Within r²SCAN, interstitial H in CaCu5-type YCu5 [P6/mmm] is found to have an E_b of one added H atom of 0.08 eV, a volume change on inserting one H atom of 1.8 Å3 and a change in total magnetic moment of the cell on adding one H atom of 0.00 μB. perovskite LaScO3 was studied in r²SCAN, where its mass per unit volume equals 5.78 g/cc, its energy relative to competing phases equals -63 meV/atom and its cohesive energy equals 7.13 eV atom⁻¹. In the lab, LaScO3 (Pnma) shows a density of 5.786 g/cm³ (perovskite, from unit-cell volume). Na13C6H6Cl13 [Cccm, no. 66] was studied in r²SCAN, where its heat of formation equals -1.45 eV atom⁻¹. Within PBEsol, MoS2: monolayer MoS2 with 1 Cl and 1 H added, and 1 S removed, structure df49df is found to have a relative energy (starting structure = 0) of -1.22 eV. calcium nitride (Ca3N2) [P-3m1, no. 164] was studied in r²SCAN, where its average volume per atom equals 17.1 Å³ per atom. Na3VO4 [R3c] (ion: Na, by: vacancy) was studied in the learned potential PET-MAD (on structures that it relaxed and DFT didn't), where its sodium vacancy migration energy E_m (machine-learning interatomic potential) equals 0.09 eV and its 3D percolation barrier for sodium vacancy hopping, computed with a machine-learning force field (MLFF) equals 0.50 eV. strontium titanium oxide (SrTiO3) [R3c, no. 161] was studied in r²SCAN, where its net magnetic moment μ equals 0.00 μ_B/atom. Within HSE, sodium cobalt iridium sulfide (Na2CoIrS4) [C2/m, no. 12] is found to have a computed E_g^dir of 1.61 eV. intermetallic PtBe [P4/mmm, no. 123] was studied in GGA-PBE, where its mass per unit volume equals 14.66 g/cc, its energy relative to competing phases equals -173 meV/atom, its cohesive energy equals 5.37 eV atom⁻¹ and its DOS at E_F equals 0.22 per eV per atom. Within r2SCAN+rVV10, cubic perovskite CsMgCl3 [Pm-3m] is found to have a hole self-trapping energy of 0.70 eV and a STH level depth of 2.44 eV. delafossite-type NdCuO2 (compare: mixture) was studied in PBEsol against the same mixture, where its energy above the competing phase assemblage at the GGA-PBEsol level equals 51 meV/atom. Within r2SCAN+rVV10, the (1 0 0) facet of ScPSe [Pnma, no. 62] is found to have a surface formation energy of 0.36 J/m².